| formula | symmetry | system | theory | result |
|---|---|---|---|---|
| CoAg2Al2 | I4mm, No. 107 | substitutional Cd impurity at the Al site (12-fold site), 1 out of 10 | DFT (LDA) | density of states within about 0.4 eV of the Fermi level 0.533 states/eV per atom; spin polarisation near the Fermi level -6.91 %; largest spin moment on one atom 0.336 μB |
| TaFeSi | Pnma | Mo substituting for Ta, 1 in 8 | DFT-HSE06 | density of states within about 0.4 eV of the Fermi level 0.338 states/eV per atom |
| PbSi2 | P3m1, No. 156 | - | DFT (LDA) | density of states within about 0.4 eV of the Fermi level 0.137 states/eV per atom |
| Ti3Pt2Ga | P4/mmm | - | DFT-HSE06 | density of states within about 0.4 eV of the Fermi level 0.691 states/eV per atom |
| Ti2Ag | I4/mmm | Re substituting for Ti, 1 in 18 | r2SCAN+SOC | density of states within about 0.4 eV of the Fermi level 0.835 states/eV per atom |
| ScAl2Si | I-4m2, No. 119 | - | HSE12 | density of states within about 0.4 eV of the Fermi level 0.269 states/eV per atom |
| SrCaLaFe3O9 | P3m1, No. 156 | - | DFT-r2SCAN | density of states within about 0.4 eV of the Fermi level 0.228 states/eV per atom; spin polarisation near the Fermi level -14.82 %; largest spin moment on one atom 3.435 μB |
| Mo3B2 | P4/mbm, No. 127 | - | TPSS | density of states within about 0.4 eV of the Fermi level 0.522 states/eV per atom |
| Mg14GaSn | P-6m2, No. 187 | neutral Mg vacancy (next to 2 Ga and 10 Mg), 32-atom supercell | DFT-r2SCAN | density of states within about 0.4 eV of the Fermi level 0.391 states/eV per atom |
| Y2Pt4Ga3Si | P-4m2 | - | optB86b-vdW | density of states within about 0.4 eV of the Fermi level 0.455 states/eV per atom |
| FeCoPdNi | P4mm, No. 99 | neutral Co-on-Pd antisite defect, 32-atom supercell | vdW-DF2 | density of states within about 0.4 eV of the Fermi level 1.087 states/eV per atom; spin polarisation near the Fermi level -62.14 %; net spin moment of the cell 43.72 μB; largest spin moment on one atom 2.655 μB |
| CsCl-type FeAl | - | substitutional Ru impurity at the Al site, 1 out of 16 | WC | density of states within about 0.4 eV of the Fermi level 1.154 states/eV per atom; spin polarisation near the Fermi level -42.49 %; largest spin moment on one atom 0.713 μB |
| Y3Pt2Ni | P21/m | Sc substituting for Y (next to 1 Ni and 6 Pt), 1 in 12 | r2SCAN+SOC | density of states within about 0.4 eV of the Fermi level 0.619 states/eV per atom |
| FePtPd2Ni4 | Pmmm | - | DFT-PBEsol | density of states within about 0.4 eV of the Fermi level 1.208 states/eV per atom; spin polarisation near the Fermi level -41.67 %; largest spin moment on one atom 3.005 μB |
| Ca2CoC2N2 | C2/c, No. 15 | substitutional Cu impurity at the Co site, 1 out of 4 | DFT-r2SCAN | density of states within about 0.4 eV of the Fermi level 0.210 states/eV per atom |
| Pd5Si | Cmcm | - | DFT-PBEsol | density of states within about 0.4 eV of the Fermi level 0.709 states/eV per atom |